DFT results

r2SCAN run on Ca5TeS4 [I4/mmm] finished: volume = 25.1 Å^3/atom
r2SCAN run on PbTe3 [P4/mmm] finished: volume = 33.7 Å^3/atom
r2SCAN run on VCr2C [Cmcm] finished: bulk modulus K = 302 GPa
HSE06 run on MgB2O4 [Pbcn] finished: theoretical bandgap = 7.07 eV
r²SCANh run on PbZn15Ge16O48 [R3] finished: theoretical fundamental gap including spin–orbit effects = 2.42 eV, ρ_calc = 6.48 g/cm³, signed distance to the hull of all other phases (positive above) = 48 meV/atom
r²SCAN+U run on LaFeTeO6 [P-31c] finished: E_f = -2.20 eV/atom
r2SCAN run on Sc2MgN [R-3m] finished: modulus of elasticity in shear = 56 GPa, modulus of elasticity = 136 GPa
PBEsol run on TaPd [P4/nmm] finished: net magnetic moment μ = 0.00 Bohr magnetons per atom
r²SCAN+rVV10 run on CdZnSe2 [I-42d] finished: E_f = -0.77 eV/atom
r²SCAN, against HSE06's band edges run on orthorhombic perovskite ZnGeO3, point defect Mg_Ge finished: ionisation energy of the defect's deepest level with respect to the closer band edge = 1.03 eV
HSE06 run on AuScS2 [R-3m] finished: theoretical bandgap = 2.21 eV
r²SCAN+rVV10 run on La3InTe2 [Immm] finished: modulus of elasticity in shear = 27 GPa, modulus of elasticity = 70 GPa
r2SCAN run on MnFe4Si3 [Cmcm] finished: E_f = -0.30 eV/atom
the study of a defect in HSE06 (with r²SCAN+rVV10's lattice and size correction) run on orthorhombic GeS [Pnma], Ga on Ge's site finished: donor level below the CBM (HSE06) = 1.21 eV, HSE06 defect acceptor level above the VBM = 0.63 eV, HSE06-calculated depth ΔE of the deepest defect level from the closer of E_c and E_v = 0.63 eV
G0W0 with the Bethe-Salpeter equation (from r²SCAN) run on Ba6CeO8 [Fm-3m] finished: theoretical G0W0+BSE optical gap = 3.23 eV, lowest G₀W₀-BSE excitation energy at Q = 0 = 3.23 eV, theoretical binding energy of the exciton associated with the optical gap = 1.41 eV
r2SCAN run on Sc5HfC4 [C2/m], (100) surface finished: electron work function = 3.41 eV
HSE06 with spin-orbit coupling where it matters, at 300 K run on 6H-Ba4Ta2O9 [P6_3/m] finished: electron density-of-states effective mass (HSE06) = 1.98 m0
HSE06 with spin-orbit coupling where it matters, averaged at 300 K, over all directions run on CuCdAlS3 [C222_1], carriers: holes finished: average effective mass of holes with the HSE06 hybrid functional = 1.94 m0
RPBE run on TiWC2 [R-3m], (10-14) surface plane finished: DFT-RPBE adsorption energy E_ads of H = 0.09 eV, DFT-RPBE adsorption energy E_ads of N = 0.05 eV, RPBE adsorption energy difference E_ads(H) − E_ads(N) = 0.05 eV
r2SCAN run on LaIr2Al2 [P4/nmm], face: (0 0 1) finished: average surface energy of the equilibrium crystal shape = 1.57 J m-2, percentage area of the main crystallographic form in the equilibrium habit = 35 %, ECS flatness = 1.02, Wulff shape elongation = 1, Wulff shape sphericity Ψ = 0.96, formation energy of a 5 nm nanoparticle = -0.735 eV/atom
r2SCAN run on ScGe [Fm-3m], spin-unpolarized finished: E_f = -0.61 eV/atom
r2SCAN run on LiZr3Co8 [R3m] finished: E_f = -0.15 eV/atom
a fit to the RPA's screening (on r²SCAN's bands) run on alpha-La2S3 finished: inverse screening length = 1.31 Å⁻¹
HSE06 run on CaV2O5 [Pmmn] finished: maximum local magnetic moment = 0.70 Bohr magnetons, magnetization = 0.00 T, energy of the lowest non-ferromagnetic order relative to the ferromagnetic state = -12 meV per magnetic atom